Q: What does DFT (r2SCAN) give for Al1 Cr5 Se8 [F-43m]?
A: The c_V(298 K) is 0.353 J g⁻¹ K⁻¹.

Task: estimate the DFT (r2SCAN) result for alumina [C2/m].
Answer: root mean square displacement (RMSD) of Al along the crystallographic a axis at 298 K 0.073 Å, rms displacement of Al along the b axis at 298 K 0.061 Å, root-mean-square displacement of aluminum along the c axis at 298 K 0.073 Å, root mean square displacement (RMSD) of O along the crystallographic a axis at 298 K 0.079 Å, rms displacement of O along the b axis at 298 K 0.076 Å and root-mean-square displacement of oxygen along the c axis at 298 K 0.077 Å